{"compound": "Cu2MgSiSeS3", "space_group": "#8", "system": "at 600 K", "method": "r²SCAN", "Λ_median of heat-carrying phonons [nm]": 62, "κ-weighted median phonon speed [km s⁻¹]": 2.6, "κ-weighted median phonon relaxation time [ps]": 18}
{"compound": "GeAsS", "space_group": "#52", "system": "at 300 K", "method": "r²SCAN+rVV10", "Λ_median of heat-carrying phonons [nm]": 70, "κ-weighted median phonon speed [km s⁻¹]": 2.1, "κ-weighted median phonon relaxation time [ps]": 33}
{"compound": "Si", "space_group": "#12", "system": "at 600 K", "method": "r²SCAN", "Λ_median of heat-carrying phonons [nm]": 120, "κ-weighted median phonon speed [km s⁻¹]": 4.3, "κ-weighted median phonon relaxation time [ps]": 25}
{"compound": "GdAlO3 perovskite", "space_group": "Pnma", "system": "at 300 K", "method": "r²SCAN", "Λ_median of heat-carrying phonons [nm]": 83, "κ-weighted median phonon speed [km s⁻¹]": 3.3, "κ-weighted median phonon relaxation time [ps]": 22}
{"compound": "Ca3NF3", "space_group": "#221", "system": "at 300 K", "method": "r²SCAN", "Λ_median of heat-carrying phonons [nm]": 29, "κ-weighted median phonon speed [km s⁻¹]": 3.7, "κ-weighted median phonon relaxation time [ps]": 9.0}
{"compound": "MgRuIrO6", "space_group": "#163", "system": "at 300 K", "method": "r²SCAN", "Λ_median of heat-carrying phonons [nm]": 110, "κ-weighted median phonon speed [km s⁻¹]": 3.8, "κ-weighted median phonon relaxation time [ps]": 25}
{"compound": "CrTeS4", "space_group": "#10", "system": "at 600 K", "method": "r²SCAN+rVV10", "Λ_median of heat-carrying phonons [nm]": 28, "κ-weighted median phonon speed [km s⁻¹]": 3.1, "κ-weighted median phonon relaxation time [ps]": 7.7}
{"compound": "BiIn2Se4", "space_group": "Imma", "system": "at 300 K", "method": "r²SCAN+rVV10", "Λ_median of heat-carrying phonons [nm]": 12, "κ-weighted median phonon speed [km s⁻¹]": 1.3, "κ-weighted median phonon relaxation time [ps]": 9.9}
{"compound": "Ca6SeS5", "space_group": "#12", "system": "at 300 K", "method": "r²SCAN", "Λ_median of heat-carrying phonons [nm]": 48, "κ-weighted median phonon speed [km s⁻¹]": 3.1, "κ-weighted median phonon relaxation time [ps]": 14}
{"compound": "La3MoO6", "space_group": "#148", "system": "at 600 K", "method": "r²SCAN+U", "Λ_median of heat-carrying phonons [nm]": 44, "κ-weighted median phonon speed [km s⁻¹]": 2.5, "κ-weighted median phonon relaxation time [ps]": 13}
{"compound": "LiBiPd2O4", "space_group": "#129", "system": "at 600 K", "method": "r²SCAN", "Λ_median of heat-carrying phonons [nm]": 42, "κ-weighted median phonon speed [km s⁻¹]": 1.8, "κ-weighted median phonon relaxation time [ps]": 20}
{"compound": "Y4GeTe4", "space_group": "#12", "system": "at 600 K", "method": "r²SCAN+rVV10", "Λ_median of heat-carrying phonons [nm]": 22, "κ-weighted median phonon speed [km s⁻¹]": 1.9, "κ-weighted median phonon relaxation time [ps]": 11}
{"compound": "Fr2CaH4", "space_group": "#139", "system": "at 300 K", "method": "r²SCAN", "Λ_median of heat-carrying phonons [nm]": 31, "κ-weighted median phonon speed [km s⁻¹]": 1.4, "κ-weighted median phonon relaxation time [ps]": 28}
{"compound": "Sn2WO5", "space_group": "#14", "system": "at 300 K", "method": "r²SCAN+rVV10", "Λ_median of heat-carrying phonons [nm]": 17, "κ-weighted median phonon speed [km s⁻¹]": 1.6, "κ-weighted median phonon relaxation time [ps]": 9.6}
{"compound": "MnSn2(BO3)2", "space_group": "#12", "system": "at 600 K", "method": "r²SCAN+U+rVV10", "Λ_median of heat-carrying phonons [nm]": 11, "κ-weighted median phonon speed [km s⁻¹]": 1.9, "κ-weighted median phonon relaxation time [ps]": 5.4}
{"compound": "Ni2Ge3O8", "space_group": "C2/m", "system": "at 300 K", "method": "r²SCAN+U", "Λ_median of heat-carrying phonons [nm]": 100, "κ-weighted median phonon speed [km s⁻¹]": 3.9, "κ-weighted median phonon relaxation time [ps]": 23}
{"compound": "CaSnF6", "space_group": "#148", "system": "at 300 K", "method": "r²SCAN", "Λ_median of heat-carrying phonons [nm]": 2.9, "κ-weighted median phonon speed [km s⁻¹]": 2.1, "κ-weighted median phonon relaxation time [ps]": 1.4}
{"compound": "LiCaGaF6", "space_group": "#163", "system": "at 300 K", "method": "r²SCAN", "Λ_median of heat-carrying phonons [nm]": 20, "κ-weighted median phonon speed [km s⁻¹]": 2.9, "κ-weighted median phonon relaxation time [ps]": 6.3}
{"compound": "CuIn4SnS8", "space_group": "#160", "system": "at 300 K", "method": "r²SCAN", "Λ_median of heat-carrying phonons [nm]": 50, "κ-weighted median phonon speed [km s⁻¹]": 2.3, "κ-weighted median phonon relaxation time [ps]": 19}
{"compound": "Pr3UO6Cl3", "space_group": "#176", "system": "at 600 K", "method": "r²SCAN", "Λ_median of heat-carrying phonons [nm]": 6.8, "κ-weighted median phonon speed [km s⁻¹]": 2.3, "κ-weighted median phonon relaxation time [ps]": 2.7}
{"compound": "Gd4Si3S12", "space_group": "#161", "system": "at 600 K", "method": "r²SCAN", "Λ_median of heat-carrying phonons [nm]": 2.4, "κ-weighted median phonon speed [km s⁻¹]": 1.7, "κ-weighted median phonon relaxation time [ps]": 1.7}
{"compound": "LiP", "space_group": "#14", "system": "at 300 K", "method": "r²SCAN", "Λ_median of heat-carrying phonons [nm]": 12, "κ-weighted median phonon speed [km s⁻¹]": 3.4, "κ-weighted median phonon relaxation time [ps]": 3.1}
{"compound": "mullite-type Al5O6(BO3)", "system": "at 300 K", "method": "r²SCAN", "Λ_median of heat-carrying phonons [nm]": 72, "κ-weighted median phonon speed [km s⁻¹]": 5.0, "κ-weighted median phonon relaxation time [ps]": 13}
{"compound": "LaAgTe2", "space_group": "#14", "system": "at 300 K", "method": "r²SCAN+rVV10", "Λ_median of heat-carrying phonons [nm]": 29, "κ-weighted median phonon speed [km s⁻¹]": 1.5, "κ-weighted median phonon relaxation time [ps]": 16}